## PdSeS in P2_12_12_1
vdW-DF3-opt2 results
crystal density: 5.95 g/cm^3
formation energy with respect to competing phases: 35 meV/atom

## CaGeB2O6 in R-3
HSE06, on r²SCAN's cells results
pressure derivative of the HSE06 energy gap: 40.1 meV per GPa
derivative of the HSE06 energy gap with respect to ln V: -5.25 eV

## MoTaO5 in C2/c
r²SCAN+DMFT at 600 K, paramagnetic results
maximum persistent local moment μ_loc (one Cartesian component, paramagnetic DMFT): 0.93 μB

## Cu2PbTeS2 in Cmc2_1
DFT-r2SCAN results
net magnetic moment μ: 0.0 μ_B/atom

## CoFe8 in I4/mmm
DFT-r2SCAN results
cell volume per atom: 12 Å^3/atom